formula	system	theory	remark	result
wurtzite-structure Al0.67Sc0.33N with 4.17% of its cation sites occupied by La	stress-free, single Al30Sc16La2N48 special quasirandom structure, collective polarization reversal through the hexagonal-BN-like intermediate	r2SCAN+rVV10	not checked against measurements	polarization switching barrier 131.0 meV per formula unit; energy difference between the reversed and initial states at fixed dopant positions 6.4 meV per formula unit; spontaneous polarization Ps (half the switched charge along c) 107.5 μC cm⁻²
gas-phase ion-pair formation e⁻ + Hf(EtCp) → Hf⁺ + EtCp⁻ + e⁻	-	PBE0-D3(BJ)//ωB97X-D3(BJ)	not checked against measurements; an atom's spin-orbit lowering may be too small	minimum energy thermochemically required for the reaction at 0 K 9.19 eV
amorphous In-Ga-O with In:Ga = 1:1	In atom (neighbours O at 2.12, 2.12, 2.14 and 2.27 Å; H at 1.78 and 2.34 Å; nearest metal Ga at 3.07 Å; 1.78 Å from the defect) at an O vacancy holding two H (charge 0; as two H on metals; the missing O was bonded to 2 In and 1 Ga; nearest metals Ga at 1.9 Å, In at 2.1 Å, In at 2.2 Å, Ga at 3.6 Å and In at 3.7 Å)	HSE06 on r2SCAN geometries	such values missed their lab check, which had only other elements; a learned potential made the glass	indium-115 quadrupolar coupling C_Q -354 MHz; quadrupole asymmetry parameter η 0.62
zinc-blende GaAs	H–vacancy defect pair (H_{i}–V_{As}), charge +1, spin 1/2, about Cs symmetry, nucleus: Ga with 4 As at 2.45 to 2.47 Å, 4.09 Å from the atom with the most spin, mean of 2 alike	DD-PBE0 on HSE06 geometries	this charge is never the stable one	integrated spin magnetization in the atom's Voronoi volume 0.019 electrons
Mo(110) with 0.9×10¹⁴ cm⁻² Cl adsorbed on the terrace	etch step *MoO2Cl + *Cl → MoO2Cl2(g) (the Mo is an adatom, and takes Cl from the terrace), surface unit cell of 1.12 nm²	r2SCAN+rVV10	not checked against measurements	ΔE to the separated products 6.08 eV; surface reaction energy before product desorption 0.66 eV; energy of the desorbed gaseous product relative to its adsorbed state 5.42 eV; reaction energy to the adsorbed product in its lowest form found 0.51 eV; E_des of the product from its lowest-energy adsorbed state found 5.57 eV
amorphous InGaZnO4	In atom (bonded to 5 O; 3.43 Å from the defect) at an O vacancy (charge 0; the missing O was bonded to 2 Ga and 1 Zn; nearest metals Ga at 1.3 Å, Zn at 1.9 Å, Ga at 2.5 Å, Ga at 3.1 Å and Zn at 3.4 Å)	HSE06 on r2SCAN geometries	such values missed their lab check, which had only other elements; a learned potential made the glass	indium-115 quadrupolar coupling C_Q 163 MHz
electrode reaction [Ru(C6H4O2)(H2O)4]⁺ + e⁻ = [Ru(C6H4O2)(H2O)4] in aqueous solution	ligand, in any protonation state: catecholate	r2SCAN-D4/SMD//B3LYP-D4 with no outer waters and a literature proton hydration energy	the same calculation in ωB97M-V/SMD missed its lab check; the method's mean absolute error on like measurements is 0.26 V	standard potential E° vs. SHE -0.78 V
clean tungsten (110) surface	ordered monolayer of the phosphonic acid C11H25O4P (R-PO(OH)2 → RPO3H* + ½ H2, R = 11-hydroxyundecyl), surface density 4.72 molecules per nm², 1 in each cell	optB88-vdW on rev-vdW-DF2 geometries	not checked against measurements; noisy by about 0.05 eV	Φ_bare 5.07 eV
CHC on the Si-terminated C49-TiSi2(021) surface (a < c < b)	-	rev-vdW-DF2	-	shortest C-Si distance (adsorbate C, surface Si) 1.88 angstrom; shortest C-Ti distance (adsorbate C, surface Ti) 2.22 angstrom; C–C bond length in the adsorbate 1.40 angstrom; intra-adsorbate C–H bond length 1.10 angstrom
tetragonal (P42/nmc) HfO2 with Y on 6.25% of the cation sites and Ta on 6.25% of the cation sites	clamped to the polar phase's (001) plane at -2% biaxial strain, in its own lowest orientation, one quasi-random Hf28Y2Ta2O64 cell	LDA	not checked against measurements; the tetragonal cell is distorted, and is tetragonal only on average	calculated bandgap energy (counting any defect levels) 3.90 eV
amorphous phase of In-Ga-Zn-O with 3:1:2 cation stoichiometry	O atom (bonded to 3 Ga; 2.94 Å from the defect) at an O vacancy holding one H (charge +1; as H on metal; the missing O was bonded to 2 In and 1 Ga; nearest metals Ga at 1.8 Å, In at 2.2 Å, In at 2.4 Å, Ga at 3.4 Å and Zn at 3.5 Å)	r²SCAN	not checked against measurements; a learned potential made the glass; without the cell's charged background, about 0.2 eV higher per unit of positive charge; with the core hole its sign may differ	initial-state O 1s core-level binding energy shift relative to the O average in the defect-free film 0.90 eV; change in the atom's initial-state O 1s binding energy on introducing the defect 0.09 eV
gaseous Pd(OAc)⁺	cation of: (acetato)palladium	ωB97M-V//ωB97X-D3(BJ)	-	lowest-energy spin multiplicity 1
monoclinic (P21/c) ZrO2 with La on 3.12% of the cation sites and F on 1.56% of the anion sites	stress-free, one quasi-random Zr31LaO63F cell	r²SCAN	not checked against measurements	relative energy (polar Pca2_1 phase = 0) -42.5 meV per formula unit
product complex of the gas-phase ligand exchange Ti(N(CH3)2)4 + AlCl3 → Ti(N(CH3)2)3Cl + Al(N(CH3)2)Cl2	spin singlet	PW6B95-D3(BJ)//ωB97X-D3(BJ)	not checked against measurements	298 K enthalpy referenced to the isolated reactants -196.9 kJ mol⁻¹
the aqueous oxidation of the Si-Ge bond of Si(OSiH3)3-GeH3 (a cluster model of SiGe under its native oxide) by peracetic acid	3 further explicit waters, etchant at 1 mol/L, multistep oxidation	r2SCAN-D4/SMD//B3LYP-D4	this method missed its lab check	Gibbs free energy of association of the separated reactants into the reactant complex at 25 °C 26.8 kJ mol⁻¹; ΔG of the adduct intermediate with respect to the separate reactants at 25 °C 59.1 kJ mol⁻¹; Gibbs energy of the second transition state relative to the separated reactants (Ge-O forms, Si-Ge breaks, O-O breaks and 2 H transfers, 25 °C) 50.1 kJ/mol; product-complex free energy at 25 °C, referenced to the free reactants -444.0 kJ mol⁻¹
the third transition state in the aqueous oxidation of the Ge-Si bond of Ge(OH)2F-SiH3 (a cluster model of SiGe) by HO2⁻	3 further explicit waters, etchant at 1 mol/L, multistep oxidation; at this point: Ge-Si breaks	ωB97M-V/SMD//B3LYP-D4	-	Wiberg bond index of the Ge–Si bond to the leaving group 0.63; central Ge atomic charge (IAO) 1.14 e; IAO charge q(Si) of the leaving atom 0.71 e
amorphous SiO2 surface at a coverage of 4.1 Si-CH3 groups per nm²	C atom (in a molecule with no bond to the surface; bonded to 3 H and O; one of 3 alike) of intact adsorbed Si(nPr)(OMe)3, adsorbed at an areal density of 0.69/nm²	HSE06 ΔSCF on r2SCAN+rVV10 geometries	its lab check passed, but had no case like this; one small patch, and a learned potential made the glass	C 1s XPS peak position on a binding-energy scale zeroed at the adsorbate-free surface's vacuum level and calibrated with one measured line 291.44 eV
AlCl2* ⟶ AlCl* + Cl* at the Al-terminated (110) facet of γ-phase TiAl	-	rev-vdW-DF2	-	r(Al···Cl) of the scissile bond in the transition structure 3.42 angstrom; magnitude of the imaginary vibrational wavenumber at the saddle point, slab kept rigid 48 cm⁻¹; net Bader charge of the adsorbate at the transition state -1.10 e; ZPE difference between transition state and initial state -0.01 eV
breakdown of SiH3CH3 already adsorbed on copper (111) into CH3* and SiH3*	-	r2SCAN+rVV10//rev-vdW-DF2	not checked against measurements	reaction energy at infinite separation of the adsorbed species 0.34 eV
S substituting for Al at the coincidence interface of RuAl(110) with N-terminated TiN(111)	substituting for Al 0.8 Å from the interface plane, one solute atom per 1.64 nm², matched at 13:21 surface cells, rotated by 11.3°, TiN strained by 1.7% and -1.2%	r²SCAN	not checked against measurements; an idealized interface, with no sites tried inside the TiN	segregation energy E_seg (zero: solute substituting in bulk RuAl, negative: bound) -0.06 eV
isolated Se⁰–Ru⁰ atom pair	zero of energy at infinitely separated atoms, lowest electronic state obtained	scalar-relativistic CCSD(T)	not checked against measurements	interaction potential at an internuclear distance of 1 Å 171.1 eV; interaction potential at an internuclear distance of 1.1 Å 106.6 eV; interaction potential at an internuclear distance of 1.2 Å 65.45 eV; interaction potential at an internuclear distance of 1.3 Å 39.47 eV; interaction potential at an internuclear distance of 1.4 Å 23.14 eV; interaction potential at an internuclear distance of 1.5 Å 12.82 eV
one Al atom on free-standing monolayer 1H-MoTe2 with O in place of one Te of the upper face	-	r2SCAN+rVV10	not checked against measurements	through-sheet diffusion barrier from above, starting at the landing site 2.40 eV; through-sheet diffusion barrier from below, starting at the landing site 1.31 eV
amorphous In-Ga-Zn oxide (In:Ga:Zn = 1:4:1)	13 O atoms (those within 4 Å of the defect) at an O vacancy (charge +2; the missing O was bonded to 3 Ga; nearest metals Ga at 2.0 Å, Ga at 2.1 Å, Ga at 2.2 Å, Ga at 2.9 Å and Ga at 3.5 Å)	r²SCAN	not checked against measurements; a learned potential made the glass; includes a lasting rearrangement of the glass; without the cell's charged background, about 0.2 eV higher per unit of positive charge	mean initial-state ΔEB(O 1s) relative to the same atoms with no defect 0.36 eV
amorphous Si3N4 functionalized with NH2 (4.3/nm²) and NH (4.3/nm²)	etch step (*N)3Si(NH2) + HF(g) + H2O(g) → (*N)2SiF(NH2) + *NH + H2O(g) (HF breaking the Si-N back bond, with H2O as the proton's relay), reaction site: Si, initial bonds to N: 1.72, 1.75, 1.77 and 1.77 Å, bond broken: 1.77 Å, cell area: 1.16 nm²	HSE06-D3(BJ)//r2SCAN+rVV10 with a CCSD(T) cluster correction	not checked against measurements; its edge-sharing tetrahedra may be unusually reactive; one patch of a glass that a learned potential made; one site of one small amorphous model; the surface is metastable, as it has a lower form	ΣE(isolated products) − ΣE(isolated reactants) -1.10 eV; reaction energy from separated reactants to adsorbed products -1.49 eV; energy required to desorb the volatile reaction product 0.40 eV
amorphous phase of In-Ga-Zn-O with 2:1:2 cation stoichiometry	In atom (with a share of the trapped electrons; neighbours O at 2.14, 2.18, 2.33 and 2.60 Å; nearest metal In at 2.81 Å; 4.12 Å from the defect) at interstitial H (charge -1; as a hydroxyl; nearest metals Zn at 2.3 Å, Zn at 2.4 Å, In at 2.5 Å, In at 2.7 Å and In at 3.3 Å)	r²SCAN	a learned potential made the glass; metals trap two of the electrons, and in HSE06 such forms are almost never as stable as charge +1; includes a lasting rearrangement of the glass	change in s-orbital occupation in the atomic sphere relative to the same atom in the defect-free structure 0.15
single Mo atom on freestanding GaSe monolayer with one Se vacancy in the top Se layer	-	HSE06+rVV10 on r2SCAN+rVV10 geometries	not checked against measurements; the top is a crossing of two electronic states; leaving the opening costs more	trans-sheet penetration energy barrier measured from the deepest adsorption or binding site 4.12 eV
V_O near the Al2O3/Al0.25Ga0.75N(0001) interface	Al2O3/Al0.25Ga0.75N interface #2 (N-polar, (000-1)), 2.9 Å on the amorphous Al2O3 side, bonded to 3 Al	HSE	one site in one model; shallow levels aren't counted; includes a wider rearrangement of the stack; a lower structure may be missing	lowest-energy charge state with the Fermi level at the Al0.25Ga0.75N valence band edge 2 e; q (EF at Al0.25Ga0.75N CBM) 0.00 e
hydroxylated (111) surface of MgO with 13.1 bridging OH nm⁻²	reaction OH* + aniline → NHPh* + H2O (surface group's replacement), surface cell area 0.91 nm²	RPBE//r2SCAN+rVV10	not checked against measurements	adsorption energy prior to reaction, negative for binding 0.27 eV
substitutional nitrogen impurity (N_O) in amorphous In-Ga-Zn-O of composition In:Ga:Zn = 3:2:1	original O-site coordination: Ga, Zn and In at 1.82, 1.88 and 2.14 Å, respectively	r²SCAN	a learned potential made the glass; not checked against measurements, and a related check on crystals missed; a single hole may be bound too weakly; one site in one model	(+1/0) CTL below the CBM -0.11 eV; (0/-1) CTL below the CBM -0.10 eV; (+1/0) CTL above the VBM 1.43 eV; (0/-1) CTL above the VBM 1.43 eV
the gas-phase reaction SiCl(CH3)3 + C6H5OH → Si(CH3)3(OC6H5) + HCl	second reactant: a molecular model of a phenolic hydroxyl; surface modeled: an oxidised carbon mask, or a resist	ωB97M-V//ωB97X-D3(BJ)	not checked against measurements	enthalpy change of the reaction at 298 K 5.2 kJ mol⁻¹; Gibbs free energy of reaction at 100 °C and 1 bar 15.9 kJ mol⁻¹; Gibbs free energy of reaction at 200 °C and 1 bar 19.7 kJ mol⁻¹; Gibbs free energy of reaction at 300 °C and 1 bar 23.5 kJ mol⁻¹; Gibbs free energy of reaction at 400 °C and 1 bar 27.4 kJ mol⁻¹
Cl/Si(100)-(2×1) with Cl-Si-Si-Cl dimers	etch step (*Si)2(*SiCl)Si• + SF6(g) → (*Si)2(*SiCl)SiF + SF5(g) (the dangling bond taking F from SF6), 1.18 nm² supercell	HSE06-D3(BJ)//r2SCAN+rVV10	not checked against measurements	pre-reaction adsorption energy (negative = favorable) -0.23 eV; ΣE(isolated products) − ΣE(isolated reactants) -1.29 eV; reaction energy from separated reactants to adsorbed products -1.55 eV; energy required to desorb the volatile reaction product 0.26 eV
(-201) twin boundary in m-HfO2	-	HSE	not checked against measurements	work of separation of the interface 1.87 J/m²